First-principles data

Within ωB97M-V//r²SCAN+rVV10 with a CCSD(T) cluster correction, the etch step (*N)2SiF2 + NH3(g) → (*N)SiF2(NH2) + *NH (NH3 breaking the Si-N back bond; once the site has reacted with 1 HF; the site also has a dative bond to *NH2) on β-Si3N4(0001) with 6.0 NH2 and 6.0 NH per nm² (1.50 nm² cell) (remark: r2SCAN+rVV10 missed its lab check on barriers; other bonds change too) is found to have an Ea,rev of 1.79 eV.

Within r2SCAN, P63mc GaN containing 1.2×10²¹ cm⁻³ of Te_N substitutional defects (2.78% of N sites) (periodic dopants in the neutral charge state, lattice vectors of the r2SCAN-relaxed undoped host, spin-orbit effects omitted) (remark: not checked against measurements) is found to have an EF − EC of 1.285 eV.

Within HSE06 on r²SCAN geometries, a Zn atom (bonded to 4 O; 2.58 Å from the defect) at interstitial H (charge -1; as a hydroxyl; nearest metals In at 2.4 Å, In at 2.5 Å, Zn at 2.6 Å, Zn at 2.8 Å and Ga at 3.1 Å) in low-density a-InGaZnO4 model with ρ = 5.24 g·cm⁻³ (remark: such values missed their lab check; a learned potential made the glass; metals trap two of the electrons, and in HSE06 such forms are almost never as stable as charge +1; includes a lasting rearrangement of the glass; the sign means little, as η is near 1) is found to have a ⁶⁷Zn quadrupole coupling constant (C_Q) of -29.2 MHz.

Within r2SCAN, a N–vacancy defect pair (N_O–v_O) in ZnO (q = -1) is found to have a Bader effective charge of an individual Zn atom at a distance of 1.1 Å from the defect center of 0.96 e, a Bader effective charge of an individual Zn atom at a distance of 1.9 Å from the defect center of 0.99 e, a q_Bader(Zn) averaged over 2 atoms 2.5 Å from the defect center of 1.20 e, a q_Bader(O) averaged over 2 atoms 2.8 Å from the defect center of -1.28 e, a q_Bader(Zn) averaged over 2 atoms 2.9 Å from the defect center of 0.90 e and a Bader effective charge of an individual Zn atom at a distance of 3.3 Å from the defect center of 1.20 e.

Within transition-state theory with Eckart tunneling on PW6B95-D3(BJ)//ωB97X-D3(BJ), the gas-phase reaction Mo(cyclo[CH2CHCHCHCHCHCH])(CO)2 + Si(NH2)4 → MoH(cyclo[CH2CHCHCHCHCHCH])(NHSi(NH2)3)(CO)2 (second reactant: a molecular model of an amino group; surface modeled: silicon nitride) (remark: not checked against measurements) is found to have a log10 of the high-pressure-limit rate constant (cm³ molecule⁻¹ s⁻¹) at 100 °C of -19.1, a log10 of the high-pressure-limit rate constant (cm³ molecule⁻¹ s⁻¹) at 200 °C of -18.3, a log10 of the high-pressure-limit rate constant (cm³ molecule⁻¹ s⁻¹) at 300 °C of -17.8 and a log10 of the high-pressure-limit rate constant (cm³ molecule⁻¹ s⁻¹) at 400 °C of -17.4.

Within LDA, perovskite SrTiO3 with 1 Zr for Ti in 4 formula units ((001) film at -1% biaxial strain, space group P1) (remark: not checked against measurements; for one orientation of the dopants) is found to have an elastic strain energy relative to the stress-free state of 1.2 meV per formula unit and a ½(σ11 + σ22) in the film plane (positive when tensile) of -0.9 GPa.

Al(CH3)I2 on Al-terminated γ-TiAl(110) was studied in RPBE//rev-vdW-DF2 (remark: the same calculation in rev-vdW-DF2 missed its lab check on binding energies; some starts fell apart, so it may be short-lived), where its adsorption Gibbs free energy ΔG_ads(T, p) at T = 200 °C and p = 10 Pa, harmonic approximation equals 0.36 eV, its adsorption Gibbs free energy ΔG_ads(T, p) at T = 300 °C and p = 10 Pa, harmonic approximation equals 0.64 eV and its adsorption Gibbs free energy ΔG_ads(T, p) at T = 400 °C and p = 10 Pa, harmonic approximation equals 0.91 eV.

thermal ALD of MoSi2 on Si-terminated tetragonal MoSi2(112) from Mo(N(CH3)2)4, then SiH4, then H2 (doses: 10 Pa for 2 s then 100 Pa for 10 s then 100 Pa for 10 s, with 5 s purges) was studied in a mean-field microkinetic model on r²SCAN+rVV10//rev-vdW-DF2 (worse than guessing on published processes) (remark: this model missed its lab check; growth from the precursor alone may be false; the model has no sink for the precursor's carbon, so any that stays limits growth; unlimited, CVD-like growth from an endless supply of gas, off the film's composition, with solid Mo2C favoured), where its net Mo atom uptake per ALD cycle at 400 °C equals 1100 atoms/nm² and its net Si atom uptake per ALD cycle at 400 °C equals 410 atoms/nm².

Within r²SCAN on HSE06 geometries, Zn on In's site next to a vacancy of In in bixbyite In2O3 [Ia-3] (charge -1, spin 1/2, on the In site with 6 O at a mean 2.18 Å and the In site with 6 O at a mean 2.19 Å, about C1 symmetry, nucleus: Zn with 5 O at 2.04 to 2.17 Å, part of the defect, 2.73 Å from the atom with the most spin) is found to have a CQ(⁶⁷Zn) of 16.6 MHz and a N↑ − N↓ in the atom's Voronoi cell of 0.001 electrons.

Within ωB97M-V//r²SCAN+rVV10, the reaction (O)2HfCl2* + H2O → (O)2HfCl(OH)* + HCl (co-reactant's ligand exchange; following O-H* + HfCl4 → O-HfCl3* + HCl and then O-H* + O-HfCl3* → (O)2HfCl2* + HCl; the grafted Hf is bonded to two O of the surface) on hydroxylated monoclinic HfO2(-111) with 2.3×10¹⁴ cm⁻² terminal and 2.3×10¹⁴ cm⁻² bridging OH groups (surface cell area 1.31 nm²) (remark: r2SCAN+rVV10 missed its lab check on barriers; a higher saddle may lie on the way; the products lie above the transition state; the reference surface relaxed to a lower form; the saddle covers only part of the step) is found to have an activation energy from the adsorbed state of 1.51 eV, a transition state energy with respect to the isolated reactants of -0.03 eV and an overall activation energy, largest rise from any state to a later one, with desorption included of 1.97 eV.

magnesium-doped tetragonal Hf0.5Zr0.5O2 (space group P42/nmc) with Mg on 3.12% of its cation sites and compensating vacancies on 1.56% of its O sites (0% biaxial strain relative to the polar phase's (111) plane, lowest-energy orientation for this phase, one Zr16Hf15MgO63 SQS cell) was studied in r²SCAN+rVV10, where its mean Mg charge state from Bader partitioning, positive for electron loss equals 1.77 e, its mean Hf charge state from Bader partitioning, positive for electron loss equals 2.73 e, its mean Zr charge state from Bader partitioning, positive for electron loss equals 2.69 e and its mean O charge state from Bader partitioning, positive for electron loss equals -1.36 e.

Within r2SCAN, an interstitial P atom in ferroelectric LiTaO3 [R3c] is found to have a phosphorus Bader net charge at a total defect charge of +5 of 3.74 e, a phosphorus Bader net charge at a total defect charge of +3 of 2.27 e, a phosphorus Bader net charge at a total defect charge of -1 of -0.13 e and a phosphorus Bader net charge at a total defect charge of -3 of -1.24 e.

An O atom (bonded to 2 In and 2 Ga; 3.82 Å from the defect) at an O vacancy (charge +2; the missing O was bonded to 3 In and 1 Ga; nearest metals Ga at 2.0 Å, In at 2.3 Å, In at 2.5 Å, In at 2.7 Å and In at 3.3 Å) in amorphous In-Ga oxide (In:Ga = 1:1) was studied in LAK on r²SCAN geometries (remark: such values missed their lab check; a learned potential made the glass), where its ¹⁷O QCC (C_Q) equals 1.49 MHz.

Within ωB97M-V/C-PCM//B3LYP-D4, the aqueous-phase Ge–Ge cleavage reaction of GeHF2-GeH3 (a cluster model for Ge) with HF (plus 3 explicit H2O, etchant conc. 1 M, proceeding associatively) (remark: this method missed its lab check; the change with temperature is unreliable; the vibrations don't confirm a saddle; ωB97M-V's barriers for Ge and SiGe are far above those from measured etch rates) is found to have a lg(k/s⁻¹) per bond from Eyring theory at 80 °C and c(etchant) = 1 mol/L of -13.3.

Within PBE0-D3(BJ)/SMD//B3LYP-D4 with no outer waters and a literature proton hydration energy, the aqueous equilibrium [WO2F(OH)2(H2O)]⁻ ⇌ [WO3F(OH)]²⁻ + H2O + H⁺ (remark: the same calculation in ωB97M-V/SMD missed its lab check; the method's mean absolute error on like measurements is 4.1 log units) is found to have an acid dissociation constant (pKa) at 25 °C of 10.6.

Within RPBE, Mn diffusion along the coincidence interface of Cu(111) with Si-terminated 3C-SiC(111) (lattices matched 13:9 by surface cells, in-plane rotation 13.9°, SiC lattice strained to fit by -1.4% and -1.4%) (remark: the same calculation in r2SCAN missed its lab check; an idealized interface) is found to have a Q along [-101] (formation + migration) of 1.63 eV, a Q along [1-21] (formation + migration) of 1.63 eV, an activation energy in the easiest direction minus the bulk value of -0.02 eV and a ΔQ + E_seg for the direction of lowest activation energy, with ΔQ = Qgb − Q_bulk of -0.32 eV.

Within r2SCAN, interstitial N2 in a-InGaZnO with In:Ga:Zn = 1:1:4 (EF at the conduction band minimum, N2 gas reservoir, average for sites adjoining voids) (remark: a learned potential made the glass; not checked against measurements; without dispersion) is found to have a formation energy of the defect in the 0 charge state of 0.79 eV.

a 3-layer WS2 nanosheet with AbA CaC AbA interlayer registry (notation starts at the bottom, capitals mark anions, charge added by symmetric dual gating, carriers thermalized at 300 K, structure kept fixed) was studied in rev-vdW-DF2 with spin-orbit coupling (remark: not checked against measurements), where its fraction of the 2DHG in layer 1 from the bottom at sheet density ps = 3×10¹³ cm⁻² equals 0.26, its fraction of the 2DHG in layer 2 from the bottom at sheet density ps = 3×10¹³ cm⁻² equals 0.49, its fraction of the 2DHG in layer 3 from the bottom at sheet density ps = 3×10¹³ cm⁻² equals 0.26, its fraction of the 2DHG in layer 1 from the bottom at sheet density ps = 1×10¹³ cm⁻² equals 0.23, its fraction of the 2DHG in layer 2 from the bottom at sheet density ps = 1×10¹³ cm⁻² equals 0.53 and its fraction of the 2DHG in layer 3 from the bottom at sheet density ps = 1×10¹³ cm⁻² equals 0.23.

Within r²SCAN+rVV10, the etch step (*O)3Zr(OH) + HCl(g) → (*O)3ZrCl + H2O(g) (HCl replacing OH; Zr in place of the reacting Si atom) on hydroxylated α-cristobalite SiO2(101) (4.9 OH/nm², single silanols) (1.63 nm² supercell) is found to have a Δμ⊥ per cell (outward positive, post-step minus pre-step surface, any gas product gone) of -0.12 e Å.

Within r²SCAN-D4//ωB97X-D3(BJ), the gas-phase dissociative electron attachment e⁻ + Hf(OiPr) → Hf + OiPr⁻ (remark: not checked against measurements; an atom's spin-orbit lowering may be too small) is found to have a thermodynamic energy threshold E_thr at 0 K of 3.55 eV.

Within PBE0-D3(BJ)//ωB97X-D3(BJ), the RhHF + F channel of gas-phase RhHF2 dissociation (remark: not checked against measurements) is found to have a 0 K bond dissociation energy of 3.92 eV.

Within r²SCAN ΔSCF on HSE06 geometries, a Zn atom (bonded to 1 H at 1.70 Å and 3 O at 1.94 to 2.12 Å; bonded to the added H; 0.4 Å into the amorphous InGaZn4O7 from the interface) at an O vacancy with added 2 H (charge +2; 1.2 Å into the amorphous Al2O3 from the interface) in a stack of amorphous Al2O3 on amorphous InGaZn4O7 (remark: atoms' shifts narrowly missed their lab check; one small model of the interface; includes a wider rearrangement of the stack) is found to have a Zn 2p chemical shift from the average binding energy in the bulk-like region of the amorphous InGaZn4O7 in the absence of the defect of 1.15 eV.

An O atom (bonded to 2 Si at 1.60 to 1.63 Å with an angle of 138°; 2.0 Å into the amorphous SiO2 from the interface) in a stack of (100)-oriented orthorhombic HfO2 on amorphous SiO2 was studied in HSE06 (remark: one small model of the interface), where its ground-state IAO charge of O equals -0.93 e.

Within r²SCAN-D4//ωB97X-D3(BJ), gaseous TaCl2(OH) (name: dichloro(hydroxo)tantalum) (remark: a ground state's spin is unsure) is found to have an electronic energy of the triplet state with respect to the singlet state of 0.06 eV.

A primary C recoil in SiC [F-43m] (4-fold coordinated by Si, 184 atoms in the cell, 0 K, knock-on direction ≈3° from [110] and 33° from an outward bond vector, C atom 3.1 Å ahead and 0.2 Å off that line) was studied in r²SCAN molecular dynamics, where its largest single-atom E_kin excluding the struck atom, following a recoil of 27.1 eV equals 4.4 eV and its largest single-atom E_kin excluding the struck atom, following a recoil of 29.7 eV equals 4.6 eV.

Within LDA, SrTiO3 perovskite (pseudomorphic (110) layer, equibiaxial strain -0.5%, crystal symmetry C2/m, pseudocubic axis convention a ≤ b) (remark: not checked against measurements; functionals disagree on whether it's polar; omits the quantum motion that keeps real SrTiO3 non-polar) is found to have a P_ionic from formal oxidation states of 0.0 μC/cm².

Within LDA, brookite TiO2:Ce (4 Ce_Ti in 8 f.u.) (single quasi-random supercell, zero stress) (remark: the same calculation in r2SCAN+rVV10 missed its lab check; the rutile cell is partly reconstructed; the brookite cell is partly reconstructed; these methods wrongly put other TiO2 phases below rutile; the brookite cell's phonons weren't tested) is found to have a ΔE vs. rutile of -100.0 meV per formula unit.

(tert-butyl)phosphine adsorbed on Si(100) (2×1) reconstructed surface with every dimer atom capped by one H (cell footprint 1.18 nm², gas pressure set to 10 Pa) was studied in transition-state theory on ωB97M-V//r²SCAN+rVV10 (remark: not checked against measurements), where its log10 θeq of the intact molecule at 250 °C, neglecting reactions equals -8.7.

S on Al's site at the intrinsic stacking fault on (111) in Al [Fm-3m] was studied in RPBE on rescaled r²SCAN geometries (VASP) (remark: not checked against measurements; a lower structure may be missing), where its segregation energy at the site closest to the fault plane (negative = bound) equals -0.276 eV.

Within ωB97M-V//ωB97X-D3(BJ), the gas-phase dissociation TeH(tBu) → TeH + tBu (remark: not checked against measurements) is found to have a 0 K bond dissociation energy of 1.95 eV.

dissociative electron attachment to gas-phase C2H5I yielding H⁻ and CH2ICH2 (parent molecule: iodoethane) was studied in r²SCAN-D4//ωB97X-D3(BJ) (remark: not checked against measurements), where its thermodynamic energy threshold E_thr at 0 K equals 3.13 eV.

Within rev-vdW-DF2, a (211)-oriented surface of Al3Ti [I4/mmm] (outer planes as cut: Al/Al/Ti/Al at depths of 0.0/0.4/0.8/1.3 Å, axes: 3.8 × 3.8 × 8.6 Å) (remark: not checked against measurements; the surface reconstructs far from this termination) is found to have a surface energy σ (at mid-range chemical potentials) of 2.0 J m-2, a surface energy σ (Al-poor limit) of 2.0 J m-2 and a surface energy σ (Al-rich limit) of 2.0 J m-2.